Simulation summary

| formula | symmetry | system | theory | surface energy γ [J/m2] |
|---|---|---|---|---|
| Co2Ni intermetallic | Immm | (031) face | r2SCAN | 2.2 |